Q: What does PBE+D3(BJ) give for B2NP [#115]?
A: The transverse elastic wave velocity in the polycrystal is 8.294 km s⁻¹ and the elastic Debye temperature θ_D is 1321 K.

Task: estimate the r2SCAN result for open-framework Si (Si24).
Answer: transverse elastic wave velocity in the polycrystal 4.937 km s⁻¹ and elastic Debye temperature θ_D 584.5 K
Measurements on Si (Fd-3m) find a transverse speed of sound of 5.35 km/s (298 K, isotropic average from elastic moduli) and a Debye temperature of 647 K (calorimetric, low-temperature limit, T to 0 K).

Q: What does PBE give for ordered AlP0.75As0.25 [#38]?
A: The transverse elastic wave velocity in the polycrystal is 4.122 km s⁻¹ and the elastic Debye temperature θ_D is 490.5 K.

Q: What does PBEsol give for ordered Si0.5Ge0.5 [#194]?
A: The transverse elastic wave velocity in the polycrystal is 2.459 km s⁻¹ and the elastic Debye temperature θ_D is 315.0 K.